First-principles data

We ran SevenNet-l3i5 (machine-learned potential) on MgO2Zn in R-3m, rhombohedral and found that its energy relative to the C2 structure is 19.51 meV/atom.

We ran TPSS on HfTi in R-3m, rhombohedral (remark: doubtful: it includes the strain energy of another functional's geometry) and found that its energy relative to the C2 structure is 90.72 meV/atom.

We ran GFN1-xTB (tight binding) on 3C-silicon carbide and found that its energy relative to the C2 structure is -526.3 meV/atom.

We ran BLYP+D4 on SiO2 in P1 and found that its energy relative to the C2 structure is 0.00 meV/atom.